Calculated properties

compound & symmetry & method & decrease in the HSE06 bandgap on including SOC [eV] \\
\hline
YMgIn & P-62m & HSE06 with spin-orbit coupling & 0.00 \\